Simulation summary

Compound, Space group, System, Functional, Remark, Result
W2RuIr, "C2/m, monoclinic", -, PET-OMAD-S (machine-learned potential), -, atomic volume 14.6 Å³ per atom
CaIrO4, P21/c, "(010) surface, 10.3 Å film", DFT-LDA, doubtful, WF 5.29 eV
Ta5Mo, "Cmmm, orthorhombic", "(010) slab, 20.8 Å film", r²SCAN, -, mean nearest-neighbour (NN) spacing 2.782 Å; film thickness t from the outermost nuclear positions 18.50 Å; minimum nearest-neighbour distance 2.717 Å
Ta2RuFe3, "P63/mmc, hexagonal", "(10-10) slab, 4.1 Å film", r²SCAN, -, mean density of states in a window of roughly ±0.2 eV centred on EF 0.771 states/eV per atom; spin polarization near EF -6.49 %; largest atomic spin magnetic moment 3.043 Bohr magnetons
AuSn3Sb2, "I4/mmm, tetragonal", "indium substituting for tin (next to 4 Au and 2 Sb), 1 in 15", r2SCAN+SOC, -, mean density of states in a window of roughly ±0.4 eV centred on EF 0.443 states/eV per atom
Ga2Sn2Bi, "I4/mmm, tetragonal", "(101) slab, 11.2 Å film", TM, -, WF 4.21 eV
Ga3As2Sb, "R3, rhombohedral", "neutral interstitial antimony, 24-atom cell, from the pure elements", mBEEF, doubtful: it includes the strain energy of another functional's geometry, formation energy E_f 3.56 eV
MgZrRh, "Pnma, orthorhombic", "copper substituting for rhodium, 1 in 8", GGA-PBEsol, -, mean density of states in a window of roughly ±0.4 eV centred on EF 0.620 states/eV per atom